Computed values

ordered In0.5Ga1.5O3 in #146, -0.75% uniaxial deformation along [0001] | GGA-PBEsol | a 5.145 Å | unit-cell edge length c 13.60 Å | volumetric mass density 6.713 g/cm3 | mean distance to the closest neighbouring atom 1.955 Å | min. O–1NN distance 1.928 Å | distance from O to its farthest first-shell neighbor 2.265 Å
ReK2F4Cl2 in #123 | GGA-PBE | a 4.330 Å | unit-cell edge length c 10.74 Å | volumetric mass density 3.392 g/cm3 | mean distance to the closest neighbouring atom 2.488 Å
ordered SrHf0.5Zr0.5O3 in #225, pressure: 5 GPa | GGA-PBEsol | a 8.163 Å | volumetric mass density 6.606 g/cm3 | mean distance to the closest neighbouring atom 2.209 Å
ordered W0.5Mo0.5S2 in #187, biaxially strained by +2.4% in the (0001) plane | PBE+D3(BJ) | a 3.227 Å | unit-cell edge length c 12.01 Å | volumetric mass density 6.259 g/cm3 | mean distance to the closest neighbouring atom 2.420 Å | min. S–1NN distance 2.417 Å | distance from S to its farthest first-shell neighbor 2.423 Å
Cr3NiP4O16 in Pm | PBE+U | a 4.789 Å | lattice parameter b 5.753 Å | unit-cell edge length c 9.883 Å | conventional-cell β 90.30 deg
CdMg2PI2Cl in #123, -2% uniaxial deformation along [001] | GGA-PBE | a 5.704 Å | unit-cell edge length c 5.733 Å | volumetric mass density 4.284 g/cm3 | mean distance to the closest neighbouring atom 2.852 Å | min. Cl–1NN distance 2.852 Å | distance from Cl to its farthest first-shell neighbor 2.852 Å
platinum(IV) sulfide (PtS2) in #164, biaxially strained by +1% in the (0001) plane | PBE+D3(BJ) | a 3.619 Å | unit-cell edge length c 4.578 Å | volumetric mass density 8.288 g/cm3 | mean distance to the closest neighbouring atom 2.404 Å | min. S–1NN distance 2.404 Å | distance from S to its farthest first-shell neighbor 2.404 Å [measured: unstrained PtS2 (CdI2 type, P-3m1): a = 3.544, c = 5.029 Å; unstrained PtS2 (P-3m1): density = 7.66 g/cm³ (298 K)]
TiPrO3 in #167, biaxially strained by -1% in the (0001) plane | GGA-PBE | a 5.527 Å | unit-cell edge length c 13.69 Å | volumetric mass density 6.512 g/cm3 | mean distance to the closest neighbouring atom 2.081 Å | min. Ti–1NN distance 1.984 Å | distance from Ti to its farthest first-shell neighbor 1.984 Å
AlB3N2P2, two-dimensional crystal | GGA-PBEsol | a 3.047 Å | lattice parameter b 5.227 Å | mean distance to the closest neighbouring atom 1.614 Å | thickness between the outermost atoms 3.396 Å | min. B–1NN distance 1.392 Å | distance from B to its farthest first-shell neighbor 1.696 Å
SnTaZrSe6 in #156, pressure: 4 GPa | PBE+D3(BJ) | a 3.604 Å | unit-cell edge length c 17.40 Å | volumetric mass density 7.336 g/cm3 | mean distance to the closest neighbouring atom 2.641 Å | mean Zr-site bond distance (CN = 6) 2.652 Å
Ga2NiLa in #65, pressure: 9 GPa | r²SCAN | a 4.114 Å | lattice parameter b 17.19 Å | unit-cell edge length c 4.102 Å | volumetric mass density 7.719 g/cm3 | mean distance to the closest neighbouring atom 2.565 Å | min. La–1NN distance 3.135 Å
TiCo6SiGe5 in #183, -0.75% uniaxial deformation along [0001] | GGA-PBEsol | a 4.936 Å | unit-cell edge length c 7.559 Å | volumetric mass density 8.253 g/cm3 | mean distance to the closest neighbouring atom 2.395 Å | min. Si–1NN distance 2.502 Å | distance from Si to its farthest first-shell neighbor 2.539 Å
ordered AlSe0.5S0.5 in #187, biaxially strained by +1.5% in the (0001) plane | PBE+D3(BJ) | a 3.691 Å | unit-cell edge length c 15.86 Å | volumetric mass density 2.929 g/cm3 | mean distance to the closest neighbouring atom 2.397 Å | min. Se–1NN distance 2.441 Å | distance from Se to its farthest first-shell neighbor 2.441 Å
ordered Ga0.25Al0.75N in #156, -0.8% uniaxial deformation along [0001] | GGA-PBEsol | a 3.135 Å | unit-cell edge length c 10.00 Å | volumetric mass density 4.032 g/cm3 | mean distance to the closest neighbouring atom 1.898 Å | min. Ga–1NN distance 1.923 Å | distance from Ga to its farthest first-shell neighbor 1.958 Å
Al2ScLaO6 in #164 | GGA-PBE | a 3.481 Å | unit-cell edge length c 11.54 Å | volumetric mass density 4.575 g/cm3 | mean distance to the closest neighbouring atom 1.947 Å
Fe3Co4Ni in Amm2 | GGA-PBEsol | a 4.080 Å | lattice parameter b 4.900 Å | unit-cell edge length c 8.562 Å | volumetric mass density 8.964 g/cm3 | mean distance to the closest neighbouring atom 2.435 Å